(11-20) beta-diniobium carbide surface, 5.4 Å film / GAM / average DOS within approximately ±0.2 eV of the Fermi level: 1.060 states/eV per atom
Al4AuSc5 in P4/mmm, tetragonal / HSEsol (remark: doubtful) / average DOS within approximately ±0.2 eV of the Fermi level: 0.420 states/eV per atom
Cu2MgSSe3Si in Cm, monoclinic / HSE06 / theoretical bandgap: 2.25 eV
Ag3Au12Mn in P4/mmm, tetragonal / optB86b-vdW / spin polarization near the Fermi level: -14.93 % / largest local magnetic moment (spin contribution): 4.000 μB
BaTi2AlO6 in Cm, neutral Ti vacancy (6-fold site), 30-atom cell, from the pure elements / HSE06 (remark: doubtful: it includes the strain energy of another functional's geometry) / defect formation energy: 5.47 eV
As3Rh6SiSr in P-6m2, hexagonal, neutral As-on-Rh antisite (As_Rh) (12-fold site), 33-atom cell, from the pure elements / GGA-PBEsol / defect formation energy: 2.24 eV
Ag2In2MgSr in P-3m1, trigonal / HSE06 / theoretical bandgap: 0.00 eV
Ge2SiSn2 in P1, triclinic, neutral vacant Si site (Va_Si) (next to 3 Ge and 1 Sn), 30-atom cell / GGA-PBEsol / mean outward relaxation of the nearest neighbours around the defect: -0.423 Å / largest atomic shift in the host crystal: 1.904 Å
(110) B19 MoPt surface, 4.6 Å film / HSE06 / theoretical bandgap: 0.00 eV
USi3 (uranium trisilicide) in Pm-3m, cubic, (311) surface, 12.0 Å film / LDA+SOC / average DOS within approximately ±0.2 eV of the Fermi level: 1.338 states/eV per atom
Ca5In4Zn in P4/mmm, tetragonal / GGA-PBEsol / atomic volume: 26.6 Å³/atom
HfTiN2 in R-3m / GGA-PBEsol / atomic volume: 10.4 Å³/atom
BiSb3Y4 in Pm-3m, cubic, neutral vacant Y site (Va_Y) (next to 6 Sb), 32-atom cell / GGA-PBEsol / theoretical energy of the lowest unoccupied state relative to the highest occupied state: 0.000 eV
AuY2 in Pnma, orthorhombic, Au-site Pd (Pd_Au), 1 in 8 / HSE06 / average DOS within approximately ±0.4 eV of the Fermi level: 0.683 states/eV per atom
CaGa10Ru4Sr in C2/m, monoclinic / r²SCAN / atomic volume: 18.2 Å³/atom
BiLaTe in Pnma, orthorhombic, neutral vacant Bi site (Va_Bi), 24-atom cell, from the pure elements / GGA-PBEsol / defect formation energy: 1.46 eV
Mo3S9SeW2, S-site N (N_S) (site 8 of 9) in a sheet, 5.56% N / GGA-PBEsol (remark: doubtful) / E_vac − EF: 5.44 eV
Ba2YS3 in P-3m1, (10-10) surface, 14.4 Å film / r²SCAN / E_vac − EF: 2.39 eV
Ga2Te5 (digallium pentatelluride) in I4/m, tetragonal / r²SCAN / atomic volume: 32.7 Å³/atom
C4SiTaTi6 in P-6m2, hexagonal, Ta-site Sc (Sc_Ta), 1 in 4 / HSE06 / average DOS within approximately ±0.4 eV of the Fermi level: 0.336 states/eV per atom
Ta2WAl in P4/mmm, Ge substituting for Al, 1 in 8 / GGA-PBEsol / energy of substitution: 0.04 eV
(110) Fe3Ta2Zr surface in P4/mmm, tetragonal, 8.6 Å film / r²SCAN / γ_surf: 2.38 J/m2
(101) rutile molybdenum dioxide surface, 7.8 Å film / GGA-PBEsol / average DOS within approximately ±0.2 eV of the Fermi level: 0.451 states/eV per atom
BaCa4Sn4Sr3 in Pm, monoclinic / PET-MAD-S 1.6 (machine-learned potential) / polycrystalline shear modulus in the Voigt-Reuss-Hill approximation: 18.39 GPa / VRH-averaged elastic modulus E: 45.88 GPa / max. Γ phonon freq. (computed cell): 184.7 1/cm / ΔE_mix vs. Pnma BaCaSn and Pnma SrCaSn: 2.820 meV per atom / isotropic Poisson ratio (VRH): 0.247 / polycrystalline longitudinal sound velocity: 3.701 km/s